r2SCAN+rVV10 run on Nb-Ti-Si-O glass (cation ratio Nb:Ti:Si = 47:47:6) (remark: a learned potential made the glass) finished: constant-volume specific heat (harmonic approximation, 100 K) = 0.220 J/g·K, constant-volume specific heat (harmonic approximation, 150 K) = 0.342 J/g·K, constant-volume specific heat (harmonic approximation, 200 K) = 0.438 J/g·K, constant-volume specific heat (harmonic approximation, 250 K) = 0.511 J/g·K, constant-volume specific heat (harmonic approximation, 300 K) = 0.565 J/g·K, constant-volume specific heat (harmonic approximation, 400 K) = 0.638 J/g·K
r2SCAN+rVV10 run on SiSe9 glass (remark: a learned potential made the glass) finished: constant-volume specific heat (harmonic approximation, 100 K) = 0.229 J/g·K, constant-volume specific heat (harmonic approximation, 150 K) = 0.271 J/g·K, constant-volume specific heat (harmonic approximation, 200 K) = 0.294 J/g·K, constant-volume specific heat (harmonic approximation, 250 K) = 0.307 J/g·K, constant-volume specific heat (harmonic approximation, 300 K) = 0.316 J/g·K, constant-volume specific heat (harmonic approximation, 400 K) = 0.325 J/g·K
r2SCAN+rVV10 run on Si-Mg-Sr-O glass (cation ratio Si:Mg:Sr = 53:31:16) (remark: a learned potential made the glass) finished: constant-volume specific heat (harmonic approximation, 100 K) = 0.263 J/g·K, constant-volume specific heat (harmonic approximation, 150 K) = 0.405 J/g·K, constant-volume specific heat (harmonic approximation, 200 K) = 0.519 J/g·K, constant-volume specific heat (harmonic approximation, 250 K) = 0.611 J/g·K, constant-volume specific heat (harmonic approximation, 300 K) = 0.684 J/g·K, constant-volume specific heat (harmonic approximation, 400 K) = 0.789 J/g·K
r2SCAN+rVV10 run on amorphous Al58B23Si19 oxide (remark: a learned potential made the glass) finished: constant-volume specific heat (harmonic approximation, 500 K) = 1.04 J/g·K, constant-volume specific heat (harmonic approximation, 600 K) = 1.11 J/g·K
r2SCAN+rVV10 run on amorphous Zn62In38 oxide (remark: a learned potential made the glass) finished: constant-volume specific heat (harmonic approximation, 100 K) = 0.203 J/g·K, constant-volume specific heat (harmonic approximation, 150 K) = 0.287 J/g·K, constant-volume specific heat (harmonic approximation, 200 K) = 0.351 J/g·K, constant-volume specific heat (harmonic approximation, 250 K) = 0.395 J/g·K, constant-volume specific heat (harmonic approximation, 300 K) = 0.427 J/g·K, constant-volume specific heat (harmonic approximation, 400 K) = 0.465 J/g·K
r2SCAN+rVV10 run on germanium-tellurium-selenium glass (26 at.% Ge, 24 at.% Te and 50 at.% Se) (remark: a learned potential made the glass) finished: constant-volume specific heat (harmonic approximation, 100 K) = 0.198 J/g·K, constant-volume specific heat (harmonic approximation, 150 K) = 0.234 J/g·K, constant-volume specific heat (harmonic approximation, 200 K) = 0.251 J/g·K, constant-volume specific heat (harmonic approximation, 250 K) = 0.261 J/g·K, constant-volume specific heat (harmonic approximation, 300 K) = 0.266 J/g·K, constant-volume specific heat (harmonic approximation, 400 K) = 0.272 J/g·K
r2SCAN+rVV10 run on amorphous Sb27Se73 (remark: a learned potential made the glass) finished: constant-volume specific heat (harmonic approximation, 500 K) = 0.272 J/g·K, constant-volume specific heat (harmonic approximation, 600 K) = 0.273 J/g·K
r2SCAN+rVV10 run on Hf-Al-O glass (cation ratio Hf:Al = 59:41) (remark: a learned potential made the glass) finished: constant-volume specific heat (harmonic approximation, 100 K) = 0.128 J/g·K, constant-volume specific heat (harmonic approximation, 150 K) = 0.200 J/g·K, constant-volume specific heat (harmonic approximation, 200 K) = 0.261 J/g·K, constant-volume specific heat (harmonic approximation, 250 K) = 0.308 J/g·K, constant-volume specific heat (harmonic approximation, 300 K) = 0.344 J/g·K, constant-volume specific heat (harmonic approximation, 400 K) = 0.391 J/g·K
r2SCAN+rVV10 run on Ta-Ba-O glass (cation ratio Ta:Ba = 64:36) (remark: a learned potential made the glass) finished: constant-volume specific heat (harmonic approximation, 500 K) = 0.336 J/g·K, constant-volume specific heat (harmonic approximation, 600 K) = 0.346 J/g·K
r2SCAN+rVV10 run on germanium-silicon-tellurium-sulfur glass (19 at.% Ge, 30 at.% Si, 14 at.% Te and 37 at.% S) (remark: a learned potential made the glass) finished: constant-volume specific heat (harmonic approximation, 500 K) = 0.454 J/g·K, constant-volume specific heat (harmonic approximation, 600 K) = 0.462 J/g·K
r2SCAN+rVV10 run on Hf-Si-Al-O glass (cation ratio Hf:Si:Al = 54:36:10) (remark: a learned potential made the glass) finished: constant-volume specific heat (harmonic approximation, 500 K) = 0.443 J/g·K, constant-volume specific heat (harmonic approximation, 600 K) = 0.464 J/g·K
r2SCAN+rVV10 run on amorphous C47Si46H7 at 2.672 g/cm³ (remark: a learned potential made the glass) finished: constant-volume specific heat (harmonic approximation, 500 K) = 1.04 J/g·K, constant-volume specific heat (harmonic approximation, 600 K) = 1.11 J/g·K
r2SCAN+rVV10 run on P/La-doped SiO2 glass (12 cation % P and 10 cation % La) (remark: a learned potential made the glass) finished: constant-volume specific heat (harmonic approximation, 500 K) = 0.830 J/g·K, constant-volume specific heat (harmonic approximation, 600 K) = 0.883 J/g·K
r2SCAN+rVV10 run on La-doped SiO2 glass (17 cation % La) (remark: a learned potential made the glass) finished: constant-volume specific heat (harmonic approximation, 100 K) = 0.229 J/g·K, constant-volume specific heat (harmonic approximation, 150 K) = 0.345 J/g·K, constant-volume specific heat (harmonic approximation, 200 K) = 0.440 J/g·K, constant-volume specific heat (harmonic approximation, 250 K) = 0.518 J/g·K, constant-volume specific heat (harmonic approximation, 300 K) = 0.584 J/g·K, constant-volume specific heat (harmonic approximation, 400 K) = 0.682 J/g·K
r2SCAN+rVV10 run on Ga-Zn-O glass (cation ratio Ga:Zn = 65:35) (remark: a learned potential made the glass) finished: constant-volume specific heat (harmonic approximation, 100 K) = 0.219 J/g·K, constant-volume specific heat (harmonic approximation, 150 K) = 0.317 J/g·K, constant-volume specific heat (harmonic approximation, 200 K) = 0.392 J/g·K, constant-volume specific heat (harmonic approximation, 250 K) = 0.450 J/g·K, constant-volume specific heat (harmonic approximation, 300 K) = 0.492 J/g·K, constant-volume specific heat (harmonic approximation, 400 K) = 0.547 J/g·K
r2SCAN+rVV10 run on amorphous Zr31Ti28Al26Hf15 oxide (remark: a learned potential made the glass) finished: constant-volume specific heat (harmonic approximation, 100 K) = 0.174 J/g·K, constant-volume specific heat (harmonic approximation, 150 K) = 0.283 J/g·K, constant-volume specific heat (harmonic approximation, 200 K) = 0.372 J/g·K, constant-volume specific heat (harmonic approximation, 250 K) = 0.440 J/g·K, constant-volume specific heat (harmonic approximation, 300 K) = 0.491 J/g·K, constant-volume specific heat (harmonic approximation, 400 K) = 0.557 J/g·K
r2SCAN+rVV10 run on Al-Si-O glass (cation ratio Al:Si = 62:38) (remark: a learned potential made the glass) finished: constant-volume specific heat (harmonic approximation, 100 K) = 0.246 J/g·K, constant-volume specific heat (harmonic approximation, 150 K) = 0.410 J/g·K, constant-volume specific heat (harmonic approximation, 200 K) = 0.552 J/g·K, constant-volume specific heat (harmonic approximation, 250 K) = 0.670 J/g·K, constant-volume specific heat (harmonic approximation, 300 K) = 0.767 J/g·K, constant-volume specific heat (harmonic approximation, 400 K) = 0.907 J/g·K
r2SCAN+rVV10 run on Si0.875N0.125:H glass (12 at.% H, 2.346 g/cm3) (remark: a learned potential made the glass) finished: constant-volume specific heat (harmonic approximation, 500 K) = 0.909 J/g·K, constant-volume specific heat (harmonic approximation, 600 K) = 0.945 J/g·K
r2SCAN+rVV10 run on Si-Al-B-Mg-O glass (cation ratio Si:Al:B:Mg = 42:31:16:11) (remark: a learned potential made the glass) finished: constant-volume specific heat (harmonic approximation, 500 K) = 1.03 J/g·K, constant-volume specific heat (harmonic approximation, 600 K) = 1.09 J/g·K
r2SCAN+rVV10 run on Zr15.9Hf12Y7.4O59.4N5.2 glass (remark: a learned potential made the glass) finished: constant-volume specific heat (harmonic approximation, 500 K) = 0.424 J/g·K, constant-volume specific heat (harmonic approximation, 600 K) = 0.437 J/g·K
r2SCAN+rVV10 run on Si-Y-Zr-B-O glass (cation ratio Si:Y:Zr:B = 43:26:24:7) (remark: a learned potential made the glass) finished: constant-volume specific heat (harmonic approximation, 100 K) = 0.213 J/g·K, constant-volume specific heat (harmonic approximation, 150 K) = 0.328 J/g·K, constant-volume specific heat (harmonic approximation, 200 K) = 0.419 J/g·K, constant-volume specific heat (harmonic approximation, 250 K) = 0.490 J/g·K, constant-volume specific heat (harmonic approximation, 300 K) = 0.546 J/g·K, constant-volume specific heat (harmonic approximation, 400 K) = 0.627 J/g·K
r2SCAN+rVV10 run on B-Si-Y-O glass (cation ratio B:Si:Y = 61:23:16) (remark: a learned potential made the glass) finished: constant-volume specific heat (harmonic approximation, 100 K) = 0.268 J/g·K, constant-volume specific heat (harmonic approximation, 150 K) = 0.402 J/g·K, constant-volume specific heat (harmonic approximation, 200 K) = 0.517 J/g·K, constant-volume specific heat (harmonic approximation, 250 K) = 0.615 J/g·K, constant-volume specific heat (harmonic approximation, 300 K) = 0.699 J/g·K, constant-volume specific heat (harmonic approximation, 400 K) = 0.832 J/g·K
r2SCAN+rVV10 run on amorphous Si28Sb14Ge12Se46 (remark: a learned potential made the glass) finished: constant-volume specific heat (harmonic approximation, 500 K) = 0.343 J/g·K, constant-volume specific heat (harmonic approximation, 600 K) = 0.347 J/g·K
r2SCAN+rVV10 run on amorphous B46H27N27 at 2.363 g/cm³ (remark: a learned potential made the glass; the glass is under strong stress) finished: constant-volume specific heat (harmonic approximation, 100 K) = 0.152 J/g·K, constant-volume specific heat (harmonic approximation, 150 K) = 0.337 J/g·K, constant-volume specific heat (harmonic approximation, 200 K) = 0.552 J/g·K, constant-volume specific heat (harmonic approximation, 250 K) = 0.773 J/g·K, constant-volume specific heat (harmonic approximation, 300 K) = 0.985 J/g·K, constant-volume specific heat (harmonic approximation, 400 K) = 1.35 J/g·K
r2SCAN run on glassy Ti3Al (remark: a learned potential made the glass; some cells are partly ordered) finished: constant-volume specific heat (harmonic approximation, 100 K) = 0.297 J/g·K, constant-volume specific heat (harmonic approximation, 150 K) = 0.414 J/g·K, constant-volume specific heat (harmonic approximation, 200 K) = 0.476 J/g·K, constant-volume specific heat (harmonic approximation, 250 K) = 0.510 J/g·K, constant-volume specific heat (harmonic approximation, 300 K) = 0.531 J/g·K, constant-volume specific heat (harmonic approximation, 400 K) = 0.553 J/g·K
r2SCAN+rVV10 run on amorphous Al62Hf24Sc14 oxide (remark: a learned potential made the glass) finished: constant-volume specific heat (harmonic approximation, 500 K) = 0.610 J/g·K, constant-volume specific heat (harmonic approximation, 600 K) = 0.638 J/g·K
r2SCAN+rVV10 run on amorphous Ge18S58Se24 (remark: a learned potential made the glass) finished: constant-volume specific heat (harmonic approximation, 500 K) = 0.473 J/g·K, constant-volume specific heat (harmonic approximation, 600 K) = 0.479 J/g·K
r2SCAN+rVV10 run on Si-P-Ca-O glass (cation ratio Si:P:Ca = 69:17:14) (remark: a learned potential made the glass) finished: constant-volume specific heat (harmonic approximation, 100 K) = 0.276 J/g·K, constant-volume specific heat (harmonic approximation, 150 K) = 0.424 J/g·K, constant-volume specific heat (harmonic approximation, 200 K) = 0.546 J/g·K, constant-volume specific heat (harmonic approximation, 250 K) = 0.646 J/g·K, constant-volume specific heat (harmonic approximation, 300 K) = 0.730 J/g·K, constant-volume specific heat (harmonic approximation, 400 K) = 0.858 J/g·K
r2SCAN+rVV10 run on silicon-selenium glass (42 at.% Si and 58 at.% Se) (remark: a learned potential made the glass) finished: constant-volume specific heat (harmonic approximation, 500 K) = 0.411 J/g·K, constant-volume specific heat (harmonic approximation, 600 K) = 0.418 J/g·K
r2SCAN run on amorphous Ta38Ti37Ni25 (remark: a learned potential made the glass) finished: constant-volume specific heat (harmonic approximation, 100 K) = 0.160 J/g·K, constant-volume specific heat (harmonic approximation, 150 K) = 0.199 J/g·K, constant-volume specific heat (harmonic approximation, 200 K) = 0.217 J/g·K, constant-volume specific heat (harmonic approximation, 250 K) = 0.227 J/g·K, constant-volume specific heat (harmonic approximation, 300 K) = 0.233 J/g·K, constant-volume specific heat (harmonic approximation, 400 K) = 0.239 J/g·K
r2SCAN+rVV10 run on amorphous Ge19As17S33Se31 (remark: a learned potential made the glass) finished: constant-volume specific heat (harmonic approximation, 100 K) = 0.240 J/g·K, constant-volume specific heat (harmonic approximation, 150 K) = 0.302 J/g·K, constant-volume specific heat (harmonic approximation, 200 K) = 0.337 J/g·K, constant-volume specific heat (harmonic approximation, 250 K) = 0.358 J/g·K, constant-volume specific heat (harmonic approximation, 300 K) = 0.371 J/g·K, constant-volume specific heat (harmonic approximation, 400 K) = 0.385 J/g·K
r2SCAN+rVV10 run on HZO glass (Zr:Hf = 89:11) (remark: a learned potential made the glass) finished: constant-volume specific heat (harmonic approximation, 500 K) = 0.505 J/g·K, constant-volume specific heat (harmonic approximation, 600 K) = 0.521 J/g·K